Computed values

compound & case & method & remark & log10(r/s⁻¹) for barrier crossing per vacant site from the gas at 1 Torr and 250 °C & log10(r/s⁻¹) for barrier crossing per vacant site from the gas at 1 Torr and 600 °C & decadic logarithm of the barrier-crossing rate constant in s⁻¹ from the adsorbed state at 25 °C & decadic logarithm of the barrier-crossing rate constant in s⁻¹ from the adsorbed state at 250 °C & decadic logarithm of the barrier-crossing rate constant in s⁻¹ from the adsorbed state at 600 °C \\
\hline
amorphous SiO2 with 1.4 free OH per nm² & etch step (*O)Si(OH)3 + H2O(g) → *OH + Si(OH)4(g) (H2O breaking the last Si-O back bond; once the site has reacted with 2 H2O), at the Si that starts bonded to O at 1.62, O at 1.63, O at 1.63 and O at 1.64 Å, whose 1.64 Å bond breaks, 1.45 nm² cell & transition-state theory on HSE06-D3(BJ)//r2SCAN+rVV10 with a ωB97M-V cluster correction & r2SCAN+rVV10 missed its lab check on barriers; a higher saddle may lie on the way; one patch of a glass that a learned potential made; one site of one small amorphous model; the barrier may be largely the molecule's release from another site; the products lie above the transition state; the surface is metastable, as it has a lower form & -6.1 & -3.0 & -20.3 & -5.8 & 1.9 \\